Calculated properties

At the r2SCAN meta-GGA level, Cu2PdY3 (#123) shows a ρλ product along the least favorable axis of 15.4 ×10⁻¹⁶ Ω m².
At the r2SCAN+rVV10 level, Bi4Mg2ThBa2 (#12) shows an electron band mass of 0.28 m₀.